Computed values

PET-MAD-S 1.6 (machine-learned potential) gives a two-dimensional structure of Mo3SeS2Te3 (remark: doubtful: the cell and its end members may not have kept one structure) a ΔE_mix vs. isostructural 2D MoSeTe and 2D MoSTe of -5.397 meV per atom.